crystal & symmetry & case & lab value & method & remark & result \\
\hline
Ho$_2$Ni$_2$Pb & No. 65 & (111) slab, without spin polarization & - & DFT-r2SCAN & - & work function φ 3.7 eV \\
CaNdNiTaO6 & Pc & (010) surface, against: GaAs & - & r2SCAN+U & 4f levels left out & ionisation energy I at the semilocal level 6.60 eV; depth of the conduction band minimum below the vacuum level in semilocal DFT 2.55 eV \\
Na$_6$Th$_7$GeF$_{30}$ & No. 148 & - & - & DFT-r2SCAN & - & D$_{calc}$ 6.59 g/cc; decomposition energy (negative if stable) 22 meV/atom; E$_{coh}$ 5.66 eV atom⁻¹ \\
Nd$_2$MgZnSb$_2$O$_2$ & No. 115 & - & - & DFT-HSE06 & - & volume 21 Å3/atom \\
LuCuSeS & No. 156 & - & - & DFT-PBEsol & - & elastic shear modulus 32 GPa; Young's modulus E 86 GPa \\
LiAlSiO$_4$ & No. 7 & - & LiAlSiO4 (low eucryptite, trigonal): density = 2.67 g/cm³ (293 K) & DFT-r2SCAN & - & D$_{calc}$ 2.60 g/cc; decomposition energy (negative if stable) 30 meV/atom; E$_{coh}$ 6.03 eV atom⁻¹ \\
NaGeSiN$_3$ & No. 9 & - & - & DFT-HSE06 & - & calculated minimum direct energy gap 5.20 eV \\
Th4C3N & R-3m & (01-18) surface & - & the study of adsorption in HSE06+D4 (starting from r2SCAN's structures) & - & ΔE$_{ads}$ of H (HSE06-D4) -0.63 eV \\
LuScAl$_2$O$_6$ & No. 26 & (001) slab & - & DFT-r2SCAN & - & surface energy γ 1.8 J/m^2 \\
YSc$_3$Hf$_5$Ge$_8$Se$_{24}$ & No. 8 & - & - & r2SCAN+D4 & - & volume 25 Å3/atom \\
Mn$_2$O(AsO$_4$) & No. 58 & (110) slab, on: cation & - & r2SCAN+U & - & E$_{ad}$ of CO on a metal(loid) cation -0.34 eV; E$_{ad}$ of H$_2$O on a metal(loid) cation -0.89 eV; adsorption energy difference (CO minus H$_2$O) at a metal or metalloid cation site 0.55 eV \\
Sc$_3$Hf$_2$TiC$_4$ & No. 12 & - & - & DFT-r2SCAN & - & E$_{form}$ -0.8 eV atom⁻¹ \\